| compound | symmetry | case | method | remark | result |
|---|---|---|---|---|---|
| Ti2ZrMoSe6S2 | C2 | - | DFT-r2SCAN | doubtful: it includes the strain energy of another functional's geometry | formation energy -1.2 eV/atom |
| YTaN2O (110) surface | Pmc2_1 | d_slab = 12.5 Å | SevenNet-l3i5 (machine-learned potential) | - | surface energy 1.2 J/m2 |
| Sr3Mg2Au3Sn (110) surface | Amm2 | d_slab = 8.2 Å | vdW-DF2 | - | computed band gap 0.0 eV |
| TiNbGe (100) surface | P4/nmm | d_slab = 10.8 Å | vdW-DF3-opt2 | - | work function 4.2 eV |
| FeCo4Ni4 (001) surface | I4/mmm | d_slab = 5.2 Å | r2SCAN+rVV10 | - | work function 4.7 eV |
| CoPt2Ni4 | - | (100) slab, ≈8-Å-thick layer, indices in the ordered crystal's lattice basis | DFT-HSE06 | - | magnetic moment 1.0 μB/atom |
| Sr2Rh2Ga3 | C2/m | point defect Pd_{Rh}, site fraction 1/8 | DFT-r2SCAN | doubtful: the cells may differ in a second way, such as a distortion that only some of them made, so their differences needn't come from the stated change | density of states within about 0.4 eV of the Fermi level 0.391 states/eV per atom |
| Ca3SiS | Imma | - | DFT-r2SCAN | - | density 2.103 g/cm³; mean distance to the nearest neighbour 2.778 Å; lattice constant a 7.280 Å; lattice constant b 10.76 Å; lattice constant c 7.273 Å; mean distance from S to its 6 nearest neighbours 2.752 Å |
| Ba10Sr5O13Br2 | C2/m | close pair | DFT-PBEsol | - | interaction energy of the pair (negative for attraction) -0.447 eV |
| Rb2TcF6 | P-3m1 | neutral point defect Li_{i}, supercell of 27 atoms | DFT-r2SCAN | doubtful: the average over energy may be far from the value at the Fermi level itself, and can even change the other way | density of states within about 0.4 eV of the Fermi level 0.896 states/eV per atom |
| CaIrP | P2_13 | - | HSE12s | - | density of states within about 0.4 eV of the Fermi level 0.183 states/eV per atom |
| LaGaOSe2 | Pca2_1 | neutral point defect Li_{i}, supercell of 40 atoms | DFT (LDA) | - | computed widest gap near the Fermi level 0.977 eV; computed gap between filled and empty levels 0.000 eV |
| TaCu2Zn3 | P4/mmm | neutral point defect Cu_{Ta}, supercell of 24 atoms | DFT-HSE06 | - | density of states within about 0.4 eV of the Fermi level 0.287 states/eV per atom |
| Hf3Ge3N8 | C2 | - | AM05 | - | computed widest gap near the Fermi level 1.815 eV; computed gap between filled and empty levels 1.815 eV |
| Ga5AlAs5Sb | Pm | neutral point defect F_{i}, 24-site supercell, all Δμ = 0 relative to the elemental phases | DFT-HSE06 | doubtful: it includes the strain energy of another functional's geometry | formation energy -2.1 eV |
| Rh5PtAl6 | C2/m | point defect Cd_{Al} (next to 6 Al, 2 Pt and 6 Rh), site fraction 1/18 | r2SCAN+SOC | - | substitution energy 2.0 eV |
| Ga4AlAs5 | Imm2 | - | DFT-r2SCAN | - | lattice constant a 4.010 Å; lattice constant b 20.04 Å; lattice constant c 5.668 Å; density 4.961 g/cm³; mean distance to the nearest neighbour 2.453 Å; shortest distance between two atoms 2.451 Å |
| TiTa3V8 | P3m1 | neutral point defect v_{V} (site 1 of 4), supercell of 36 atoms | DFT-PBEsol | - | density of states within about 0.4 eV of the Fermi level 1.220 states/eV per atom |
| cesium tetrafluoroarsenite (CsAsF4) | C2 | - | DFT-HSE06 | - | computed band gap 6.2 eV |
| ZrTa3Al2C2 | P3m1 | - | DFT-HSE06 | - | density of states within about 0.2 eV of the Fermi level 0.281 states/eV per atom |
| Sc2IrCoGa4 (010) surface | Amm2 | d_slab = 4.1 Å | DFT-HSE06 | - | computed band gap 0.0 eV |
| LaFeAl4 | Pmma | point defect Cd_{Al} (next to 6 Al, 2 Fe and 4 La), site fraction 1/16 | HISS | - | density of states within about 0.4 eV of the Fermi level 0.350 states/eV per atom |
| PdNiSn4 | P2_1/c | - | DFT-r2SCAN | - | lattice constant a 7.016 Å; lattice constant b 7.034 Å; lattice constant c 5.144 Å; density 8.373 g/cm³; mean distance to the nearest neighbour 2.627 Å; β of the conventional cell 90.65 ° |
| In3Ga3AsSb5 | Cm | neutral In-on-Ga antisite (next to 4 Sb), 36-atom cell | r2SCAN+SOC | - | density of states within about 0.4 eV of the Fermi level 0.048 states/eV per atom |